Formula & Case & Method & Remark & Theoretical electronic band gap [eV] \\
\hline
TiO2:Al (rutile, 2 Al_Ti + 1 V_O in 16 f.u.) & lowest arrangement found, (001) film at -2% biaxial strain, space group Fmm2 & HSE06 on r2SCAN+rVV10 geometries & not checked against measurements; the rutile cell can't hold a distortion that may lower it & 3.56 \\